Crystal & Case & Functional & Remark & Result \\
\hline
gas-phase dissociative electron attachment e⁻ + Y(NH2)(OEt)2 → Y(OEt)2⁻ + NH2 & - & ωB97M-V//ωB97X-D3(BJ) & not checked against measurements & thermochemical onset at 0 K 3.30 eV \\
bixbyite Y$_{2}$O$_{3}$ & $\mathrm{V_{O}}$–$\mathrm{Ge_{Y}}$ complex, charge +1, on the Y site with 6 O at 2.25 to 2.33 Å, atom: Ge with 3 O at 1.92 to 1.96 Å, part of the defect & DFT-r2SCAN & - & ground-state Bader charge of Ge 1.22 e \\
monoclinic Ga$_{2}$O$_{3}$ & $\mathrm{V_{O}}$–$\mathrm{Zn_{Ga}}$ complex, charge 0, spin 1/2, on the O site with 3 Ga at a mean 1.91 Å and the Ga site with 6 O at a mean 2.00 Å, about C1 symmetry, nucleus: O with 4 Ga at 1.88 to 2.07 Å, 1.88 Å from the atom with the most spin & DFT-HSE06 & this charge is never the stable one & smallest-magnitude principal value of the ¹⁷O hyperfine tensor -29.5 MHz; ¹⁷O A-tensor eigenvalue of intermediate magnitude -29.8 MHz; principal component of A(¹⁷O) with the largest absolute value -49.7 MHz; core spin-polarisation contribution to A$_{iso}$(¹⁷O) 4.84 MHz \\
O vacancy with added NH near the interface of monoclinic HfO$_{2}$(001) on amorphous SiO$_{2}$ & z = 6.2 Å into amorphous SiO$_{2}$, with z = 0 at interface 1 & DFT-HSE06 & one site in one model; this method missed its lab check & isotropic hyperfine coupling constant A$_{iso}$ of the 14N nucleus with the most spin density, charge state +1 30.9 MHz \\